Computed values

Calculations on SrLa2WO7 (space group P21/c) with HSE yield a magnetic moment per atom of 0.00 μB/atom.

Calculations on NiRuTaO₆ (space group Cmmm, No. 65) with HSE yield a magnetic moment per atom of 0.11 μB/atom.